{"formula": "Ga₃In₂AsSb₄", "sg": "Imm2", "xc": "PBEsol", "B_0 [GPa]": 50}
{"formula": "AlSb₃Nb₄O₁₆", "sg": "P1", "xc": "PBEsol", "remark": "doubtful: the cell isn't fully relaxed", "E_form [eV per atom]": -2.27}
{"formula": "PrNiSi", "sg": "P4/nmm", "xc": "HSE06", "DOS within ~0.2 eV of E_F [states/eV per atom]": 0.547, "spin polarization near the Fermi level [%]": 22.48, "largest atomic spin magnetic moment [μB]": 2.055}
{"formula": "Rb₄OSe", "sg": "P4/mmm", "xc": "r2SCAN+D4", "static dielectric constant κ": 11.1}
{"formula": "YScIn2N4", "sg": "I-4m2", "xc": "SevenNet-l3i5 (machine-learned potential)", "minimum optical phonon frequency ω_min at the Γ point (imaginary modes negative) [cm^-1]": 130.6}
{"formula": "YNbP2", "sg": "R-3m", "xc": "PET-MAD-S 1.6 (machine-learned potential)", "remark": "without LO-TO splitting", "highest Γ-point phonon frequency [cm^-1]": 351}
{"formula": "Sn₂VS₃Se₃", "sg": "R3", "case": "under biaxial strain of +2.4% in the (0001) plane, other dimensions fixed", "xc": "r2SCAN+D3(BJ)", "minimum optical phonon frequency ω_min at the Γ point (imaginary modes negative) [cm^-1]": 59.26}
{"formula": "Pb2Sn4Te3Se3", "sg": "C2/m", "xc": "PET-OMAD-S (machine-learned potential)", "polycrystalline shear wave velocity [km/s]": 1.689, "elastic Debye temperature θ_D [K]": 182.1}
{"formula": "Ca3S2Te", "sg": "P-3m1", "case": "-2.25% biaxial strain in the (0001) plane, other dimensions held", "xc": "LDA", "theoretical E_gap [eV]": 0.94}
{"formula": "Ag₅Hf", "sg": "P4/mmm", "xc": "optB88-vdW", "elastic stiffness constant C33 [GPa]": 116.8, "elastic stiffness constant C44 [GPa]": 43.96, "ν (Hill average)": 0.378, "isotropic aggregate V_P [km/s]": 3.447, "polycrystalline shear wave velocity [km/s]": 1.527, "elastic Debye temperature θ_D [K]": 193.1}
{"formula": "Y2ScAg3O6", "sg": "C2/m", "xc": "PBEsol", "theoretical minimum vertical band gap [eV]": 2.491}
{"formula": "Ru₇Ti", "sg": "Fmm2", "xc": "HSE06", "remark": "doubtful: it includes the strain energy of another functional's geometry", "E_form [eV per atom]": -0.18}
{"formula": "TaVGe₄", "sg": "C2/m", "xc": "PET-MAD-S 1.6 (machine-learned potential)", "remark": "without LO-TO splitting", "highest Γ-point phonon frequency [cm^-1]": 271}
{"formula": "VGe₃S₈", "sg": "Immm", "xc": "r2SCAN+D3(BJ)", "remark": "not the ground state; doubtful: the cell and its end members may not have kept one structure", "ΔH_mix relative to VS₂ (P42/mnm) and GeS₂ (P42/mnm) [meV/atom]": -3.886}
{"formula": "ZnPtRuZr", "sg": "Pmmm", "xc": "HSE06", "remark": "without LO-TO splitting", "highest Γ-point phonon frequency [cm^-1]": 220}
{"formula": "MgCdS2", "sg": "P3m1", "case": "-2% uniaxial strain along [1-100]", "xc": "r2SCAN", "a [angstrom]": 4.040, "c [angstrom]": 6.657, "theoretical density [g/cm^3]": 3.494, "average distance from each atom to its closest neighbor [angstrom]": 2.469, "d_min(Mg–first shell) [angstrom]": 2.447, "largest Mg–ligand distance in the first coordination shell [angstrom]": 2.466}
{"formula": "cubic FeLaO₃", "xc": "SevenNet-l3i5 (machine-learned potential)", "frequency of the highest optical mode at Γ in the computed cell [cm^-1]": 722.7}
{"formula": "Rb2TeBr4I2", "sg": "I4/m", "xc": "r2SCAN", "E_form [eV per atom]": -1.22}
{"formula": "FrCs3I4", "sg": "Cmmm", "case": "on the lattice of FrCs3Br4", "xc": "r2SCAN", "remark": "without LO-TO splitting", "highest Γ-point phonon frequency [cm^-1]": 98}
{"formula": "HgNiRhCd", "sg": "F-43m", "xc": "MACE-MPA-0 (machine-learned potential)", "G_H [GPa]": 27.92, "E_Hill [GPa]": 77.89, "elastic stiffness constant C11 [GPa]": 129.2, "elastic stiffness constant C12 [GPa]": 121.0, "elastic stiffness constant C44 [GPa]": 74.68, "ν (Hill average)": 0.395}
{"formula": "CdRbClBr₂", "sg": "P2₁/m", "case": "-0.75% (001) biaxial strain", "xc": "r2SCAN", "theoretical minimum vertical band gap [eV]": 3.717}
{"formula": "Mg₄SSe₂Te", "sg": "P-4m2", "xc": "PET-MAD-S 1.6 (machine-learned potential)", "remark": "without LO-TO splitting", "highest Γ-point phonon frequency [cm^-1]": 350}
{"formula": "W₂ScNaO₈", "sg": "I-4", "xc": "HSE06", "theoretical E_gap [eV]": 4.92}
{"formula": "Bi₃Y₃La₃Te₂Se", "sg": "Cm", "case": "pressurized to 1 GPa", "xc": "PBEsol", "remark": "without LO-TO splitting", "highest Γ-point phonon frequency [cm^-1]": 168}
{"formula": "TaScO₄", "sg": "I-4m2", "case": "ε = -2.25% along [001], all other strain components zero", "xc": "DD-RSH-CAM", "theoretical E_gap [eV]": 5.09}
{"formula": "Al₂Pt₃Ca", "sg": "P6/mmm", "xc": "PBEsol", "B_0 [GPa]": 147}
{"formula": "BiPtLaO₆", "sg": "P312", "xc": "r2SCAN", "remark": "without LO-TO splitting", "highest Γ-point phonon frequency [cm^-1]": 649}
{"formula": "AuPtCuMn", "sg": "Pmmm", "xc": "HSEsol", "magnetic moment per atom [μ_B/atom]": 0.00}
{"formula": "GaPt₂TiSr", "sg": "I-4m2", "xc": "LAK", "theoretical E_gap [eV]": 0.00}
{"formula": "WTaSi2C4", "sg": "P3m1", "xc": "SevenNet-0 (machine-learned potential)", "E_form [eV per atom]": -0.02}
{"formula": "LaPdP", "sg": "I41md", "xc": "LDA", "E_form [eV per atom]": -1.33}
{"formula": "TaNb2Mo2Rh", "sg": "I4mm", "case": "at 4 GPa", "xc": "N12", "theoretical E_gap [eV]": 0.00}